First-principles data

r2SCAN gives double perovskite LiNd2OsO6(100) surface a γ_surf of 1.18 J m⁻².
r2SCAN predicts that the (112) surface of ZnInGeAs3 in I-42d (remark: may be polar) has a γ_surf of 0.75 J m⁻².